Simulation summary

Calculations on an Al vacancy near the interface of pseudomorphic Al0.5Ga0.5N on GaN(0001) (1.6 Å into the Al0.5Ga0.5N from interface 1, the Ga face, (0001), of GaN against Al0.5Ga0.5N, at a site bonded to 4 N, Fermi level at the VBM of GaN, against fcc Al) with HSE06 (remark: one site in one model; the defect moves or rebonds away from this site; includes a wider rearrangement of the stack; a hybrid's energy for a metal is a doubtful reference; not checked against measurements) yield an E_form(q = +2) of 8.06 eV.
With r2SCAN, we obtain for a nearest-neighbor Si_Ga–F_i pair in wurtzite gallium mononitride (P6_3mc) (charge 0, Cs symmetry, atom: the defect's F, with 1 Si, 2 Ga and 6 N as neighbours) (remark: further local modes may be missing) a highest single-atom vibrational wavenumber with all other atoms frozen of 515 1/cm, a ν̃_E (intermediate-stiffness axis, all other atoms fixed) of 485 1/cm and a single-atom vibrational frequency in the softest direction with all other atoms frozen of 440 1/cm.